Compound  Symmetry  Case  Theory  Result  lab value
LaGa2  P6/mmm  -  DFT-PBEsol  density 6.675 g/cm³; mean distance to the nearest neighbour 2.744 Å; lattice constant a 4.273 Å; lattice constant c 4.380 Å; mean distance from the La site to its 12 nearest neighbours 3.299 Å  a = 4.33, c = 4.41 Å (AlB2 type (C32))
AlBNP  P-6m2  +0.75% biaxial strain in the (0001) plane  PBE+D3  volume 15 Å³ per atom  -